* rock-salt yttrium monophosphide (Fm-3m, No. 225): r2SCAN + Boltzmann transport with electron-phonon scattering (remark: this method missed its lab check) intrinsic (phonon-limited) resistivity ρ at 295 K 37.8 uOhm cm, electron mean free path at 295 K, ρλ/ρ_ph 27.2 nm
* the gas-phase oxidative addition Rh(Me-amd)(CO) + NH3 → RhH(Me-amd)(NH2)(CO), Me-amd: N,N'-dimethylacetamidinate: ωB97X-D3(BJ) (remark: a species has a lower, rearranged form) charge on the rhodium centre in the product by Hirshfeld partitioning 0.41 e
* Mo(110), with half a layer of O in threefold hollows (2×1), surface Mo atom (bonded to 2 O and 10 Mo, and to I of the adsorbate; 1.0 Å below the adsorbate-free surface's top heavy atom; one of 2 alike) beside reacted SiH2I2 (split into SiH2 (on O) and 2 × I (on Mo)), coverage 0.89 per nm²: r2SCAN+rVV10 (remark: other products may be lower) shortest Mo-O bond distance 2.04 Å, longest Mo–O bond length 2.34 Å, shortest Mo–Mo bond length 2.68 Å, upper end of the Mo–Mo bond-length range 3.20 Å, surface–adsorbate Mo–I bond length 2.86 Å
* the gas-phase reaction Cu(C5Me5) → Cu + C5Me5: PBE0-D3(BJ) (remark: not checked against measurements) bond dissociation enthalpy, ΔH_298 163.1 kJ mol⁻¹, entropy change of the reaction at 298 K and 1 bar 160 J/(mol K)
* gaseous AsH2Br, name: bromoarsine: B2GP-PLYP-D3(BJ)//ωB97X-D3(BJ) vertical ionization potential 9.90 eV
* reaction SiClCH2CHCH2* → CH2CHCH2* + SiCl* on Si-terminated MnP-type RhSi(011) (axes b < a < c): r2SCAN+rVV10//rev-vdW-DF2 (remark: the same calculation in rev-vdW-DF2 missed its lab check) forward activation barrier from the adsorbed reactant 0.86 eV
* single Ir adatom at an In-substituted A-type step of Ir(111), with every second edge atom replaced by In: transition-state theory on r2SCAN+rVV10 (remark: this method missed its lab check on barriers; the adatom is metastable, as it's lower once it enters or rearranges the surface; the added element's arrangement is assumed) Γ_hop per path on the terrace at 25 °C 330000 s⁻¹, Γ_hop per path on the terrace at 100 °C 7.9e+06 s⁻¹, Γ_hop per path on the terrace at 250 °C 3e+08 s⁻¹, Γ_hop per path on the terrace at 400 °C 2.2e+09 s⁻¹
* ordered Sc0.125Al0.875N (Cm, No. 8), Zn-on-Al substitution, chemically ordered alloy, 2a site, 4 N neighbors, mean bond length 1.91 Å: r2SCAN with HSE06 band edges + a polaron self-interaction correction (remark: this method missed its lab check on levels) E_ZPL (electron capture, initial charge 0) 4.03 eV, lattice relaxation energy for electron capture by the 0 charge state 0.56 eV, mean phonon energy E_ph for capture of an electron by the 0 charge state 75 meV, Huang–Rhys factor (lower bound) for electron capture in the 0 charge state 7.4, classical barrier for nonradiative electron capture in the 0 charge state 5.37 eV, free-to-bound emission linewidth at 300 K (electron capture in charge state 0) 0.51 eV
* gaseous Ge(dmamp)2⁺, doublet, cation of: bis(1-dimethylamino-2-methyl-2-propoxo)germanium: ωB97X-D3(BJ) distance from central Ge to ligand O 1.783 Å, distance from central Ge to ligand N 2.142 Å, N–Ge–N angle 177 deg, smallest N–Ge–O bond angle 88 deg, maximum bond angle θ(N-Ge-O) 94 deg, O–Ge–O angle 113 deg
* perovskite SrTiO3 with 1 La for Sr and 1 Al for Ti in 4 formula units, lowest arrangement found, (110) film at -2% biaxial strain, space group Pm, pseudocubic axes a ≤ b: LDA (remark: the same calculation in PBEsol on the r2SCAN+rVV10 structure missed its lab check; for one orientation of the dopants) ion-clamped dielectric constant in the a direction 5.73, electronic dielectric constant ε_∞ along b 5.73, high-frequency relative permittivity parallel to the c axis 5.67
* HNMe2 adsorbed on amorphous SiO2 with 4.1 Si-CH3 per nm², 0.69 intact molecules per nm²: HSE06-D3//r2SCAN+rVV10 (remark: not checked against measurements; one small patch, and a learned potential made the glass) adsorption energy, defined as E(adsorbate/surface) − E(surface) − E(free adsorbate) -0.55 eV
* In-Ga-O in the amorphous phase (In:Ga at. ratio 1:1), O atom (of a hydroxyl; neighbours Ga at 1.95 Å (which has 5 O), In at 2.09 Å (6 O), In at 2.49 Å (6 O); H at 0.971 Å; 0.97 Å from the defect) at interstitial H (charge +1; as a hydroxyl; nearest metals Ga at 2.5 Å, Ga at 2.6 Å, In at 2.7 Å, In at 3.0 Å and In at 3.0 Å): r2SCAN (remark: not checked against measurements; a learned potential made the glass; without the cell's charged background, about 0.2 eV higher per unit of positive charge; with the core hole its sign may differ) initial-state O 1s binding energy relative to the average for oxygen in the defect-free film 0.94 eV, initial-state O 1s core-level binding energy shift relative to the same atom in the defect-free structure 1.91 eV
* orthorhombic (oIII, Pca2_1) Hf0.5Zr0.5O2 with 1.56% of its oxygen sites left vacant without charge compensation, (001) layer under equibiaxial strain of -2%, one Hf16Zr16O63 special quasi-random cell, domain-wall-free polarization reversal through the tetragonal phase: r2SCAN+rVV10 volume per cation at the transition state 32.60 Å3, calculated bandgap energy (at the transition state) 1.66 eV
* a-In–Ga–Zn–O with cation ratio In:Ga:Zn = 4:1:1, In atom (neighbours O at 2.06, 2.11, 2.16, 2.16 and 2.32 Å; nearest metal In at 3.08 Å; 2.2 Å from the defect) at an O vacancy (charge +1; the missing O was bonded to 3 In and 1 Zn; nearest metals In at 2.2 Å, In at 2.3 Å, Zn at 2.6 Å, In at 2.6 Å and Ga at 3.3 Å): r2SCAN (remark: not checked against measurements; a learned potential made the glass; it may ionize in a larger cell; this method's Ga and In couplings were 30 to 70% too small in two measured radicals; the isotropic part lacks core polarization; this form is never the stable one in HSE06) isotropic ¹¹⁵In HFCC 658 MHz, A_min(¹¹⁵In) (hyperfine principal value of smallest magnitude) 636 MHz, principal value of A(¹¹⁵In) with the second-largest magnitude 637 MHz, largest-magnitude principal value of the ¹¹⁵In hyperfine tensor 702 MHz
* Ir adatom on Co(10-10): r2SCAN+rVV10 (remark: this method missed its lab check on metal adatoms) adatom adsorption energy, E_ads = E(slab+atom) − E(slab) − E(atom) -6.440 eV
* gaseous FeH(CO)2, name: dicarbonylhydridoiron: ωB97M-V//ωB97X-D3(BJ) (remark: a ground state's spin is unsure; spin-contaminated) anion energy change on optimisation from the neutral molecule's geometry -0.44 eV
* vapor-phase elimination of atomic F from GeF(OH)2 to give Ge(OH)2: ωB97M-V//ωB97X-D3(BJ) (remark: not checked against measurements) bond dissociation energy at 0 K 3.04 eV
* the gas-phase dissociative ionization e⁻ + RuCl(OH) → RuCl + OH⁺ + 2 e⁻: r2SCAN-D4//ωB97X-D3(BJ) (remark: not checked against measurements) thermodynamic threshold (T = 0 K) 16.96 eV
* vacancy-compensated Zn-substituted B1-Al0.75Sc0.25N (dopant cation fraction 6.25%, 2.08% of N sites empty), zero external stress, random alloy modelled by one Al33Sc12Zn3N47 SQS: LDA (remark: not checked against measurements) a-axis length 4.153 Å
* HfN (hafnium mononitride) (Fm-3m, No. 225), Al-on-N substitution: r2SCAN net Bader charge of aluminum -0.72 e, magnetic moment on the Al atom 0.0 μ_B, defect relaxation volume 14.9 Å3, d_min(Al-Hf) 2.41 Å
* pair of neutral In and Sn atoms in vacuum, lowest state identified, spin-unrestricted SCF: scalar-relativistic ωB97M-V (remark: unlike r2SCAN's) N↑ − N↓ at 0.35 Å separation 1, N↑ − N↓ at 0.5 Å separation 3
* electron-impact polar dissociation of Bi(SH) gas to SH⁻ + Bi⁺: CCSD(T)//ωB97X-D3(BJ) (remark: not checked against measurements; an atom's spin-orbit lowering may be too small) thermodynamic threshold (T = 0 K) 7.18 eV
* H transfer from adsorbed NH2 to the Ni/Si-terminated NiSi(010) surface (unit cell with b < a < c) to give NH* and H*: r2SCAN+rVV10//rev-vdW-DF2 (remark: not checked against measurements) reaction energy for separately adsorbed reactants and products -0.41 eV
* a-In–Ga–Zn–O with cation ratio In:Ga:Zn = 5:1:3, In atom (bonded to 6 O; 3.95 Å from the defect) at an O vacancy (charge 0; the missing O was bonded to 3 In and 1 Zn; nearest metals Zn at 1.6 Å, In at 2.0 Å, In at 2.2 Å, In at 2.4 Å and In at 3.6 Å): r2SCAN (remark: not checked against measurements; a learned potential made the glass; it may ionize in a larger cell; with the core hole its sign may differ) initial-state In 1s binding energy relative to the average for indium in the defect-free film 0.31 eV, initial-state In 1s core-level binding energy shift relative to the same atom in the defect-free structure 0.29 eV